a substrate-free ZrO2 film 6 cation layers thick, cut parallel to the (110) plane of the tetragonal P42/nmc crystal (indexed on a 3.6 × 3.6 × 5.2 Å cell, with 1 HCl taken up on each face per 26 Å² cell) was studied in r²SCAN+rVV10 (remark: not checked against measurements; it may have no barrier to the lower form; sensitive to the arrangement of H; only metastable), where its magnitude of the vacuum potential step across the slab equals 0.13 eV.
a free-standing (010) film of 6 cation layers cut from polar orthorhombic (Pmn21) HfO2 (indexed on a 3.4 × 5.1 × 3.8 Å cell, with 1 H2O taken up on each face per 26 Å² cell) was studied in PBEsol on r²SCAN+rVV10 geometries (remark: not checked against measurements; sensitive to the arrangement of H), where its magnitude of the vacuum potential step across the slab equals 0.01 eV.